Computed values

Q: What does r2SCAN+D3(BJ)-ATM give for ZrTaNb$_2$N$_4$ (No. 156) (remark: doubtful: it includes the strain energy of another functional's geometry)?
A: The enthalpy of formation is -1.47 eV atom⁻¹.

Q: What does DFT (PBEsol) give for Al2B3As5 (Cm)?
A: The enthalpy of formation is -0.02 eV atom⁻¹.

Q: What does DFT-LDA give for Sc$_2$GaN$_3$ (No. 139) (remark: doubtful: it includes the strain energy of another functional's geometry)?
A: The enthalpy of formation is -1.67 eV atom⁻¹.

Q: What does vdW-DF give for Zr$_2$SnMoTe$_8$ (No. 10) (remark: not the ground state; doubtful: it includes the strain energy of another functional's geometry)?
A: The enthalpy of formation is -0.46 eV atom⁻¹.

Task: estimate the PET-OMAD-S+D3(BJ) (machine-learned potential) result for a 2D sheet of Sn$_5$S$_7$Se$_3$ (No. 8) (1L).
Answer: enthalpy of formation -0.40 eV atom⁻¹

Q: What does RPBE give for Ga$_3$AlO$_6$ (No. 8) (remark: doubtful: it includes the strain energy of another functional's geometry)?
A: The enthalpy of formation is -1.88 eV atom⁻¹.

Q: What does DFT (PBE) give for an ultrathin sheet of orthorhombic Sn2AsBr (Pmn21) (1 layer) (remark: doubtful: it includes the strain energy of another functional's geometry)?
A: The enthalpy of formation is -0.35 eV atom⁻¹.

Task: estimate the DFT (PBEsol) result for HfSiC2 (P63mc) (remark: doubtful: it includes the strain energy of another functional's geometry).
Answer: enthalpy of formation 0.01 eV atom⁻¹

Q: What does optB88-vdW give for Y$_2$Sc$_2$AlIn$_3$N$_8$ (No. 3) (remark: doubtful: it includes the strain energy of another functional's geometry)?
A: The enthalpy of formation is -1.06 eV atom⁻¹.

Task: estimate the DFT-LDA result for 4Hc-TaSe2 (P63mc) (remark: doubtful: it includes the strain energy of another functional's geometry).
Answer: enthalpy of formation -0.83 eV atom⁻¹

Q: What does DFT (PBE) give for SnSi$_3$ (No. 143)?
A: The enthalpy of formation is 0.10 eV atom⁻¹.

Task: estimate the MS2 result for MgZnSi$_2$O$_6$ (No. 146) (remark: doubtful: it includes the strain energy of another functional's geometry).
Answer: enthalpy of formation -2.42 eV atom⁻¹